Computed values

crystal  case  method  result
wurtzite Al<sub>0.75</sub>Sc<sub>0.25</sub>N alloyed with Ga at 33.3% of the cation sites  σ = 0, Al<sub>20</sub>Ga<sub>16</sub>Sc<sub>12</sub>N<sub>48</sub> SQS (one configuration), homogeneous P reversal, wurtzite → h-BN-like → inverted wurtzite  PBEsol  P<sub>s</sub> along c (ΔP/2) 120.0 μC/cm²
Be + P system (two neutral atoms in free space)  putative electronic ground state  scalar-relativistic r2SCAN  HOMO eigenvalue at an interatomic distance of 0.7 Å -6.24 eV; HOMO eigenvalue at an interatomic distance of 0.8 Å -6.00 eV; HOMO eigenvalue at an interatomic distance of 0.9 Å -5.94 eV; HOMO eigenvalue at an interatomic distance of 1 Å -6.04 eV; HOMO eigenvalue at an interatomic distance of 1.1 Å -6.29 eV; HOMO eigenvalue at an interatomic distance of 1.2 Å -6.31 eV